Crystal & Symmetry & Case & Functional & Remark & Effective mass of electrons [m₀] & lab value \\
\hline
Ru2Ge3 & P-4c2 & +1.5% biaxial strain in the (001) plane & r²SCAN & - & 2.03 & - \\
AlBN2 & Pmc21, No. 26 & - & PBEsol & - & 0.69 & - \\
strontium titanium lead oxide (Sr2TiPbO6) & Amm2, No. 38 & - & PBE & doubtful & 0.81 & - \\
copper chromium oxide (CuCrO2) & C2/m, No. 12 & - & PBEsol & - & 0.90 & - \\
Ga2B2N3As & P-6m2 & on the lattice of Al2B2N3As & LDA & - & 0.15 & - \\
indium gallium aluminum oxide (In2GaAlO6) & R3, No. 146 & external pressure of 6 GPa & RPBE & - & 0.25 & - \\
GaS & R-3m & +1.2% biaxial strain in the (0001) plane & LDA & - & 0.17 & - \\
beryllium cadmium zinc telluride (BeCd4Zn3Te8) & Pm, No. 6 & +1% isotropic strain within the (100) plane & LDA & - & 0.09 & - \\
wurtzite AlSb & P63mc & +1.5% biaxial strain in the (0001) plane & optB88-vdW & - & 0.15 & unstrained AlSb (zincblende, F-43m): electron mass = 0.4 m_e \\
Mo2S3Se & P3m1 & -2% uniaxial strain along [0001] & vdW-DF-cx & - & 0.59 & - \\
lutetium niobium oxide (LuNbO4) & P-4m2, No. 115 & external pressure of 16 GPa & PBE+rVV10L & doubtful & 0.58 & - \\
CsKAgBiBr6 & F-43m & +2.25% biaxial strain in the (110) plane, other dimensions held & PBEsol & doubtful & 0.28 & - \\
SbTaF8 & P2/m, No. 10 & - & PBE+D3(BJ) & - & 1.12 & - \\
Sc2Al3B3N8 & Pm, No. 6 & external pressure of 2 GPa & PBEsol & - & 1.18 & - \\
lanthanum lutetium fluoride (LaLuF6) & P2/m, No. 10 & - & LAK & - & 0.59 & - \\
magnesium oxide (MgO) & P4/mmm, No. 123 & - & rev-vdW-DF2 & - & 0.40 & - \\